Computed values

Formula & Symmetry & System & Method & Remark & Result \\
\hline
MgCoZn$_{12}$ & C2/m, #12 & - & DFT (PBEsol) & - & DOS within ~0.4 eV of E$_F$ 0.279 states/eV per atom \\
NaAu$_3$HfTe$_4$ & P$\bar{4}$3m, #215 & neutral $\mathrm{V_{Na}}$, 36-atom cell & DFT (PBEsol) & - & theoretical largest gap near E$_F$ 0.578 eV; theoretical energy separation between the highest filled and lowest empty states 0.000 eV \\
Cd$_3$HgSeS$_3$ & Amm2, #38 & - & WC & - & harmonic mean of the directional hole effective masses 0.165 mₑ; alloy formation enthalpy from the Amm2 parent compounds Cd$_3$HgS$_4$ and Cd$_3$HgSe$_4$ 3.558 meV/atom \\
Pd3Au3Cu2 & Immm & (100) surface, 5.9 Å film & rev-vdW-DF2 & - & work function Φ 5.36 eV \\
Ge$_2$VF$_8$ & C2/m, #12 & neutral $\mathrm{v_{F}}$ (next to 1 V), 33-atom cell, from the pure elements & r²SCAN+D3(BJ) & - & E$_f$ 3.56 eV \\
WRh$_2$ & P2$_1$/m, #11 & - & r2SCAN meta-GGA & - & mean atomic volume 14.3 Å³ per atom \\
V$_{10}$Ge$_7$ & P$\bar{3}$1m, #162 & $\mathrm{Al_{Ge}}$ (6-fold site), 14.3% Al & HISS & - & DOS within ~0.4 eV of E$_F$ 0.403 states/eV per atom \\
Sc$_3$In$_2$GaN$_6$ & Amm2, #38 & - & WC & - & theoretical largest gap near E$_F$ 0.876 eV; theoretical energy separation between the highest filled and lowest empty states 0.876 eV \\
CdSr4O5 & C2/m & - & DFT (PBEsol) & - & ΔE$_f$ -2.47 eV atom⁻¹ \\
TaPtS$_2$Se$_2$ & P3m1, #156 & neutral $\mathrm{Pt_{Ta}}$, 24-atom cell, from the pure elements & r²SCAN+SOC & doubtful: it includes the strain energy of another functional's geometry & E$_f$ 2.39 eV \\
CdZn$_3$Se$_4$ & Amm2, #38 & $\mathrm{Br_{Se}}$ (next to 2 Cd and 2 Zn), 1 in 16 & DFT (PBEsol) & - & substitutional energy 0.92 eV \\
Ta3W5C3N5 & Pm & neutral C vacancy (next to 3 Ta and 2 W), 32-atom cell, from the pure elements & HSE06 hybrid DFT & doubtful: it includes the strain energy of another functional's geometry & E$_f$ 0.66 eV \\
Au2AgCuIn & R3m & (11-20) surface, 8.9 Å film & r²SCAN+SOC & - & work function Φ 4.38 eV \\
BaCa$_2$Ti$_3$F$_{18}$ & Immm, #71 & - & vdW-DF-cx & doubtful: it includes the strain energy of another functional's geometry & alloy formation enthalpy from the Fm$\bar{3}$m parent compounds BaTiF$_6$ and CaTiF$_6$ 15.74 meV/atom \\
Hf$_2$ZrTiSi$_8$ & C222, #21 & neutral $\mathrm{V_{Si}}$ (next to 2 Hf, 9 Si, 1 Ti and 2 Zr), 24-atom cell & r2SCAN meta-GGA & - & average outward displacement of the defect's nearest neighbors -0.014 Å; maximum host-atom displacement Δr$_{max}$ 0.138 Å \\
CaLaAuCu & F$\bar{4}$3m, #216 & neutral $\mathrm{Au_{La}}$, 32-atom cell, from the pure elements & HSE06 hybrid DFT & doubtful: it includes the strain energy of another functional's geometry & E$_f$ 1.47 eV \\
CoB2O4 & C2/c & - & r2SCAN meta-GGA & not the ground state & maximum atom-resolved spin moment 2.653 μ_B \\
Na$_2$MnSnSe$_4$ & I$\bar{4}$, #82 & neutral $\mathrm{V_{Sn}}$, 32-atom cell & HSE06 hybrid DFT & - & theoretical largest gap near E$_F$ 1.102 eV; theoretical energy separation between the highest filled and lowest empty states 0.713 eV; total magnetization of the cell 0.000 μ_B; maximum atom-resolved spin moment 4.088 μ_B \\
Y4Al2O9 & P21/c & neutral Y vacancy (site 4 of 4), 60-atom cell & MVS & - & total magnetization of the cell 2.96 μ_B; maximum atom-resolved spin moment 0.692 μ_B \\
ScZr$_9$In$_2$ & P4/mmm, #123 & neutral $\mathrm{V_{Zr}}$ (site 3 of 4), 24-atom cell & MS0 & - & DOS within ~0.4 eV of E$_F$ 1.068 states/eV per atom \\
PuB12 & Fm-3m & - & PBEsol+SOC & - & DOS within ~0.4 eV of E$_F$ 0.264 states/eV per atom; maximum atom-resolved spin moment 3.758 μ_B; max. abs. orbital moment on a single atom 1.494 μ_B \\
Ti$_4$Ag$_3$Au$_3$ & Cmmm, #65 & - & DFT (PBEsol) & doubtful: the cell and its end members may not have kept one structure & alloy formation enthalpy from the I4/mmm parent compounds Ti$_2$Au$_3$ and Ti$_2$Ag$_3$ -23.40 meV/atom \\
Sr2Ni4GeSi & P-3m1 & - & PET-OMat-S (machine-learned potential) & without LO-TO splitting & highest-frequency Γ mode without LO–TO splitting 332 cm⁻¹ \\
Pt$_2$CuAl & I4/mmm, #139 & $\mathrm{Ga_{Al}}$, 1 in 8 & DFT (PBEsol) & - & substitutional energy 0.87 eV \\
Cd2Hg4S5Te & P3 & - & Stillinger-Weber (force field) & - & C$_{44}$ 23.96 GPa; frequency of the highest optical mode at Γ in the computed cell 357.4 cm⁻¹; ν$_H$ 0.311; longitudinal wave speed c$_L$ in a polycrystal 3.737 km s⁻¹; transverse wave speed c$_T$ in a polycrystalline solid 1.957 km s⁻¹; Θ$_D$ (elastic) 219.2 K \\
Ga$_4$Se$_3$S & Cm, #8 & - & PBEsol+D3 & - & theoretical direct band gap 1.047 eV \\
Ba$_4$Ga$_2$O & P2$_1$/m, #11 & neutral $\mathrm{V_{Ga}}$ (7-fold site), 28-atom cell & DFT (PBEsol) & - & DOS within ~0.4 eV of E$_F$ 0.822 states/eV per atom \\
thallium carbodiimide & P$\bar{1}$, #2 & neutral $\mathrm{N_{C}}$ (site 2 of 2), 30-atom cell, from the pure elements & r²SCAN+SOC & - & E$_f$ 2.27 eV \\
ScCu$_2$Si & Cmcm, #63 & $\mathrm{Sn_{Si}}$, 1 in 8 & vdW-DF2 & doubtful: it includes the strain energy of another functional's geometry & substitutional energy 0.73 eV \\
Li2TlAsSe2S2 & Fmm2 & - & AM05 & - & ΔE$_f$ -0.57 eV atom⁻¹ \\
silver thioarsenate (100) surface & I$\bar{4}$2m, #121 & 14.1 Å film & r²SCAN+D3(BJ)-ATM & - & electron affinity χ 5.00 eV \\
In$_2$GaP$_2$As (100) surface & I$\bar{4}$m2, #119 & 8.2 Å film & DFT (PBEsol) & - & electron affinity χ 4.07 eV \\